First-principles data

With HISS, we obtain for interstitial H near the monoclinic ZrO₂(001)/amorphous SiO₂ interface (0.4 Å into the amorphous SiO2 from interface 1, bonded to 1 O at charge +1, bonded to 2 Zr at charge -1) (remark: one site in one model; a metastable level in HSE06; the H stays a proton, with its electrons on the stack's own atoms; the same calculation in HSE06 missed its lab check) a transition level above valence band of monoclinic ZrO2 (+1/0) of 5.74 eV.